B-site Cd at the 90° As-core Shockley partial in BAs (#216) (Burgers vector 1/6⟨112⟩, line along ⟨110⟩, glide plane (111), core structure: glide set, with the double-period reconstruction, one defect per 13.5 Å of line) was studied in DFT (r2SCAN), where its nearest-neighbor distance of Cd in bulk, q = -1 equals 2.39 Å and its Löwdin atomic charge on Cd in the bulk (q = -1) equals 1.34 e.